{"compound": "isolated Re atom on suspended single-layer h-BN with a V_B defect whose 3 nearest-neighbour atoms are replaced by O", "method": "RPBE on r2SCAN+rVV10 geometries", "remark": "the same calculation in r2SCAN+rVV10 missed its lab check", "energy relative to an adatom on the pristine sheet (at its deepest site) [eV]": -0.10}
{"compound": "one Re atom on free-standing graphene with a six-atom hole (one ring) whose 6 rim atoms each carry one H", "method": "rev-vdW-DF2 on r2SCAN+rVV10 geometries", "remark": "the same calculation in r2SCAN+rVV10 missed its lab check", "energy relative to an adatom on the pristine sheet (at the transition state for passing through) [eV]": -0.18}
{"compound": "one Re atom on a free-standing 1H-MoS2 sheet missing one complete MoS_6 trigonal prism", "method": "RPBE on r2SCAN+rVV10 geometries", "remark": "the same calculation in r2SCAN+rVV10 missed its lab check; includes a lasting relaxation of the sheet; the empty opening is metastable; a lower state that displaces an atom of the sheet isn't counted", "energy relative to an adatom on the pristine sheet (at its deepest site) [eV]": -6.31}
{"compound": "single Re atom on freestanding monolayer 1H-MoSe2 with a V_Mo defect", "method": "RPBE on r2SCAN+rVV10 geometries", "remark": "the same calculation in r2SCAN+rVV10 missed its lab check", "energy relative to an adatom on the pristine sheet (at its deepest site) [eV]": -10.30}
{"compound": "one Re atom on free-standing monolayer 1H-WSe2 with two Se vacancies, one in each face and as close as they can be", "method": "rev-vdW-DF2 on r2SCAN+rVV10 geometries", "remark": "the same calculation in r2SCAN+rVV10 missed its lab check", "energy relative to an adatom on the pristine sheet (at its deepest site) [eV]": -3.73, "energy relative to an adatom on the pristine sheet (at the transition state for passing through) [eV]": -2.46}
{"compound": "one Re atom on a free-standing octahedral (1T) SnS2 monolayer missing one S atom from the upper face and a nearest S atom from the lower face", "method": "rev-vdW-DF2 on r2SCAN+rVV10 geometries", "remark": "the same calculation in r2SCAN+rVV10 missed its lab check; the top is a crossing of two electronic states", "energy relative to an adatom on the pristine sheet (at the transition state for passing through) [eV]": 0.72}